GaPSSe3 in P1, using the GaAsSSe3 cell parameters
functional: PET-OMat-S+D3(BJ) (machine-learned potential)
lowest ω_opt(Γ) (< 0 if imaginary): 53.31 cm^-1

ordered MgS0.5Se0.5 in R-3m, at p = 10 GPa
functional: DFT (PBEsol)
average volume per atom: 17 Å³ per atom